BaCsI3 (Cmcm, No. 63)
functional: the study of doping limits (r2SCAN+rVV10, against HSE06's band edges)
Fermi-level limit for hole doping, measured upward from the top of the valence band: 0.71 eV

InY3O6 (Ia-3, No. 206)
functional: the study of doping limits (r2SCAN, against HSE06's band edges)
Fermi-level limit for hole doping, measured upward from the top of the valence band: 0.79 eV
depth of the n-type pinning level below the bottom of the conduction band: 0.02 eV